Formula & Space group & System & Method & Remark & Result \\
\hline
orthorhombic GeSiO$_{4}$ & Pmn2$_{1}$, no. 31 & (100) face, 8.3 Å thick film & DFT (r2SCAN) & doubtful: it includes the strain energy of another functional's geometry & surface energy γ 2.4 J/m^2 \\
CaH$_{2}$O$_{2}$ & - & nanosheet & DFT-PBE & - & lattice parameter a 3.629 Å; thickness between the outermost atoms 4.218 Å \\
AlVTe4 & P2/m & sheet, 1 layer & PBE+D3(BJ) & doubtful & largest local magnetic moment (spin contribution) 1.373 Bohr magnetons \\
monoclinic ZnAuTi$_{3}$Hf & Cm, no. 8 & - & optB88-vdW & doubtful: it includes the strain energy of another functional's geometry & ΔH$_{mix}$ relative to Hf$_{4}$AuZn (C2/m) and Ti$_{4}$AuZn (C2/m) 18.13 meV/atom \\